formula  space group  case  theory  surface energy per unit area [J/m2]
SnTiBa3S7  P6_3, hexagonal  (20-21)-oriented surface  r2SCAN+rVV10  0.6
Mn5Ga2Al  I4/mmm  (114) surface  DFT-r2SCAN  1.4
Ta2Bi2CaO9  Cmc2_1, orthorhombic  (111)-oriented surface  DFT-r2SCAN  1.0
NbAgO3  R3c, rhombohedral  (01-12)-oriented surface  DFT-PBEsol  0.8
Ca8Ba4H21F3  P321, trigonal  (11-20)-oriented surface  DFT-r2SCAN  0.5
Nb3W2Si3C  C2/m  (130) surface  r2SCAN+rVV10  2.6
AlIrFeTi  F-43m, cubic  (210)-oriented surface, treated as non-magnetic  DFT-r2SCAN  3.2
Os4Nd3SrSi12  Imm2, orthorhombic  (301)-oriented surface  DFT-r2SCAN  1.5